Simulation summary

At the optB88-vdW level, V2Ni8AlGa (#2) (remark: doubtful: it includes the strain energy of another functional's geometry) shows an E_f of -0.29 eV per atom.
According to SOGGA11, a substitutional lanthanum impurity at the calcium site in Ca2YCu4Ge4 (#12) (1 of 6 replaced) has a DOS within ~0.4 eV of EF of 0.399 states/eV per atom.
At the MS-PBEl level, Sr4Bi2O (#139) shows an orientationally averaged effective hole mass (harmonic average) of 0.209 mₑ.
According to HSE06, HfZr2NbZn8 (#8) has a DOS within ~0.4 eV of EF of 0.709 states/eV per atom.
According to r²SCAN, a (110) slab of Au5AgZn4 (#123) (thickness t = 6.4 Å) has a γ_surf of 0.92 J/m^2.
According to LDA, RbMgAgTe2 (I-4m2) has a calculated energy band gap of 1.27 eV.
According to MS2, Mn4FeGe3 (#162) has a DOS within ~0.4 eV of EF of 0.467 states/eV per atom, a spin polarization near the Fermi level of -24.55 % and a maximum spin magnetic moment on a single atom of 3.376 μ_B.
According to r²SCAN, Ge2Si2C (Imm2) has a cell parameter a of 3.602 angstrom, a b-axis lattice constant of 3.633 angstrom, a cell length c of 25.93 angstrom, a crystal density of 4.177 g/cm3, a mean NN distance of 2.170 angstrom and a shortest nearest-neighbor distance of 2.036 angstrom.
At the r²SCAN level, a (110) slab of YGe3 (#63) (thickness t = 3.9 Å) shows a DOS within ~0.2 eV of EF of 0.448 states/eV per atom.
At the PET-OMat-S (machine-learned potential) level, Ba3RuPd4Au4 (#3) shows an E_f of -0.38 eV per atom.
At the PBEsol level, Zr2Ru3NiSi3 (Amm2) shows a bulk modulus of 210 GPa.
At the HSE06 level, a (001) slab of Ti3Rh (#63) (thickness t = 8.8 Å) (remark: doubtful: it includes the strain energy of another functional's geometry) shows a γ_surf of 2.30 J/m^2.
At the r2SCAN+SOC level, a substitutional antimony impurity at the aluminum site in CsCl-type RuAl (25% Sb doping) shows a DOS within ~0.4 eV of EF of 0.442 states/eV per atom.
At the vdW-DF-C09 level, a neutral hafnium-site vacancy (next to 2 Al and 8 Ge) in Hf4AlGe7 (#5) (pure-element reservoirs, 48-atom supercell) (remark: doubtful: it includes the strain energy of another functional's geometry) shows a formation energy of 2.73 eV.
At the PET-OMat-S (machine-learned potential) level, Tl4C2Se5S (#1) (remark: doubtful: it relaxed to a cell whose proportions differ from the given one's by over 8%) shows a volume of 30.8 A^3/atom.
According to r²SCAN, BaAgF6 (#12) has a volume of 14.9 A^3/atom.